First-principles data

crystal; space group; case; functional; remark; result
monoclinic CsGaSe₂; C2/c; -; HSE06; -; calculated smallest direct gap 3.560 eV
monoclinic CaMgIn₄O₈; Pm; -; r²SCAN; -; "average electronic part of the relative permittivity 3.796; long-wavelength index of refraction (isotropic average) 1.948"
W2NiAl3; R-3m; -4.5% uniaxial strain along [0001], other dimensions held; EAM (force field); doubtful: it relaxed to a cell whose proportions differ from the given one's by over 8%; "energy relative to the unstrained structure 27.70 meV per atom; axial stress under uniaxial loading (tensile positive) -13.38 GPa"
rhombohedral HfInSeS; R3m; -; r2SCAN-L; -; atomic volume 25 Å³ per atom
orthorhombic iridium diboride (IrB₂); Pmmn; -; HSE06; -; ΔE_f -0.2 eV/atom
monoclinic BiSb₃O₈; C2; under biaxial strain of +3% in the (001) plane, other dimensions fixed; PBEsol; without LO-TO splitting; maximum zone-center phonon frequency (no LO-TO splitting) 710 1/cm
orthorhombic CaLaIn₄; Imm2; -; vdW-DF2; -; atomic volume 31 Å³ per atom
SrIn2P2; P63/mmc; -; r²SCAN; without LO-TO splitting; maximum zone-center phonon frequency (no LO-TO splitting) 285 1/cm
Mg6CdO7; I4/mmm; -; HSE06+BSE; -; "E_b (lowest direct exciton) 0.529 eV; excitation energy of the lowest-lying bright excitonic state 4.117 eV; n(589 nm) with excitonic effects 1.849"
hexagonal ZrPdGa; P-6m2; -; PBEsol; -; "lowest Γ-point phonon frequency excluding acoustic modes (imaginary reported as negative) 99.67 1/cm; c-axis ρ_e-ph at 300 K 21.21 uOhm cm; λ 0.710; electron mean free path at 300 K 3.229 nm"
orthorhombic Sr₂Ag₂AsPO₈; Amm2; +1% strain applied along the [010] axis; r²SCAN; -; ε(0) 10
tetragonal AuAgPb₄; P4/mmm; -; PET-OMAD-S (machine-learned potential); -; lowest Γ-point phonon frequency excluding acoustic modes (imaginary reported as negative) 38.85 1/cm
orthorhombic Hf₂Nb₃Mo; Cmmm; -; LDA; -; near-Fermi-level density of states (DOS, window half-width ≈ 0.4 eV) 1.170 states/eV per atom
tetragonal Ba₂HfS₄; I4/mmm; (001) plane strained biaxially by -1.5%; HSE06; -; calculated E_g 1.4 eV
tetragonal Ti₂ZrNi₄Sb₄; I-42m; strained +4.5% in shear between [100] and [001]; HSE06; -; "⟨d_NN⟩ 2.497 Å; minimum distance from Zr to its nearest neighbors 2.529 Å; longest Zr bond length in the first coordination shell 2.579 Å"
orthorhombic YLu₂TaO₇; Cmcm; -; r²SCAN; -; "unit-cell parameter a 7.335 Å; unit-cell parameter b 10.34 Å; cell parameter along the c axis 7.399 Å; mass density 8.659 g cm⁻³; ⟨d_NN⟩ 2.072 Å; average bond length from Y to its 8 closest atoms 2.455 Å"